Simulation summary

We ran PBEsol on monoclinic AgCNS (remark: doubtful: it relaxed to a cell whose proportions differ from the given one's by over 8%) and found that its me* is 0.57 m₀.
When CrAu3 (I4/mmm, No. 139) is calculated with r2SCAN, the N(E) within ~0.4 eV of EF is 0.269 states/eV per atom, the shear modulus (VRH average) is 42.02 GPa, the E_VRH is 114.8 GPa, the largest on-site spin moment is 3.926 Bohr magnetons, the orbital moment m_orb of the most strongly magnetic element is -0.042 Bohr magnetons and the Hill-averaged Poisson ratio is 0.365.